Crystal & Space group & Method & Result \\
\hline
monoclinic NbPd6Pt2 & C2/m, no. 12 & r²SCAN & free-carrier plasma energy without interband screening 4.21 eV; minimum principal-axis bare plasma energy ħω_p,min 3.71 eV; lowest volume plasmon energy E_p 22.16 eV; negative of the ratio of the real to the imaginary part of the permittivity at 633 nm 0.23; solar absorptance of an opaque sample 32 %; luminous transmittance of a 10 nm thick film 13 % \\
monoclinic Y4SbPSe2 & P2/m, no. 10 & r²SCAN+rVV10 & free-carrier plasma energy without interband screening 4.19 eV; minimum principal-axis bare plasma energy ħω_p,min 3.83 eV; lowest volume plasmon energy E_p 16.31 eV; solar absorptance of an opaque sample 59 %; luminous transmittance of a 10 nm thick film 61 %; width of the hyperbolic region 0.00 eV \\
orthorhombic Sc3Pt4In & Pmma, no. 51 & r²SCAN & free-carrier plasma energy without interband screening 5.59 eV; minimum principal-axis bare plasma energy ħω_p,min 5.01 eV; lowest volume plasmon energy E_p 11.98 eV; negative of the ratio of the real to the imaginary part of the permittivity at 633 nm 1.2; solar absorptance of an opaque sample 34 %; luminous transmittance of a 10 nm thick film 55 % \\
orthorhombic SrMg5In7 & Imm2, no. 44 & r²SCAN & free-carrier plasma energy without interband screening 5.16 eV; minimum principal-axis bare plasma energy ħω_p,min 4.92 eV; lowest volume plasmon energy E_p 11.14 eV; negative of the ratio of the real to the imaginary part of the permittivity at 633 nm 0.75; solar absorptance of an opaque sample 22 %; luminous transmittance of a 10 nm thick film 14 % \\